With rev-vdW-DF2, we obtain for Au2NiSn [R3m, no. 160] a N(E) within ~0.2 eV of E_F of 0.548 states/eV per atom and a Fermi velocity averaged over the Fermi surface of 6.112 10⁵ m/s.
Calculations on Mn6GaGe [P4/mmm, no. 123] (+1% biaxial strain in the (100) plane) with DFT (r2SCAN) yield a N(E) within ~0.2 eV of E_F of 0.704 states/eV per atom, a spin polarization ratio near the Fermi energy of -11.80 %, a largest single-site spin moment (m_max) of 3.878 μ_B, an energy relative to the unstrained structure of 1.187 meV atom⁻¹ and a ⟨σ_∥⟩ (tension positive) of 1.257 GPa.
Calculations on NbNi6Si [P4/mmm, no. 123] with DFT (PBEsol) yield a N(E) within ~0.2 eV of E_F of 0.590 states/eV per atom.
Calculations on Ta2Mo5 [R-3m] (+2% biaxial strain in the (10-10) plane) with mBEEF yield a N(E) within ~0.2 eV of E_F of 0.468 states/eV per atom.
Calculations on Nb4Ru5Pt [C2/m, no. 12] with BEEF-vdW yield a N(E) within ~0.2 eV of E_F of 0.685 states/eV per atom.
Calculations on AuAl [P21/m, no. 11] (+1% uniaxial strain along [001]) with hybrid DFT (HSE06) yield a N(E) within ~0.2 eV of E_F of 0.203 states/eV per atom.
Calculations on Nb3Si2 [P4/mbm] with WC yield a N(E) within ~0.2 eV of E_F of 0.698 states/eV per atom.
With rev-vdW-DF2, we obtain for ordered Cd0.5Zn0.5CuO2 [Imm2, no. 44] a N(E) within ~0.2 eV of E_F of 0.406 states/eV per atom.
With r2SCAN+SOC, we obtain for Rh5Al3 [Cmmm, no. 65] (+1% biaxial strain in the (010) plane) a N(E) within ~0.2 eV of E_F of 0.552 states/eV per atom.
Calculations on CsNbCl3 [P63/mmc, no. 194] (on the lattice of CsVCl3) with PBEsol+SOC (remark: doubtful: the k-mesh, or the interpolation on it, may be too coarse) yield a N(E) within ~0.2 eV of E_F of 0.606 states/eV per atom.
With PBEsol+SOC, we obtain for FeCo2Ni [P4/mmm, no. 123] a N(E) within ~0.2 eV of E_F of 0.942 states/eV per atom, a largest single-site spin moment (m_max) of 2.600 μ_B and a largest magnitude of the atomic orbital moment μ_L of 0.073 μ_B.
Calculations on RhSi2 [Fm-3m, no. 225] with DFT (PBEsol) yield a N(E) within ~0.2 eV of E_F of 0.334 states/eV per atom, a Fermi velocity averaged over the Fermi surface of 8.249 10⁵ m/s, a VRH shear modulus G of 19.36 GPa, an E_VRH of 55.99 GPa, a single-crystal elastic constant C11 of 186.9 GPa and a single-crystal elastic constant C12 of 167.2 GPa.
Calculations on MnCoCdSi [P4mm, no. 99] (+3.6% biaxial strain in the (100) plane) with revTPSS yield a N(E) within ~0.2 eV of E_F of 0.429 states/eV per atom, a Fermi velocity averaged over the Fermi surface of 3.966 10⁵ m/s, a spin polarization ratio near the Fermi energy of -13.30 % and a largest single-site spin moment (m_max) of 2.699 μ_B.
Calculations on VSn2SSe5 [P3m1] with SCAN+rVV10 yield a N(E) within ~0.2 eV of E_F of 0.298 states/eV per atom, a spin polarization ratio near the Fermi energy of 80.34 % and a largest single-site spin moment (m_max) of 1.661 μ_B.
Calculations on Ta3Pd [Cmmm] (at 4 GPa) with DFT-LDA yield a N(E) within ~0.2 eV of E_F of 0.919 states/eV per atom and a Fermi velocity averaged over the Fermi surface of 4.180 10⁵ m/s.
With hybrid DFT (HSE06), we obtain for Nb3Ru4Ni [I4/mmm, no. 139] a N(E) within ~0.2 eV of E_F of 0.179 states/eV per atom, a spin polarization ratio near the Fermi energy of 11.80 % and a largest single-site spin moment (m_max) of 0.980 μ_B.